DFT results

[MS1] MgAg2GeSe4 (space group No. 5): median energy of the optical transitions = 4.699 eV
[r²SCAN] gamma-TeO2 (space group No. 19), +2% strain along the [001] axis, no transverse cell relaxation: median energy of the optical transitions = 6.873 eV, energy relative to the unstrained cell = 0.549 meV/atom, uniaxial stress, positive in tension = 0.884 GPa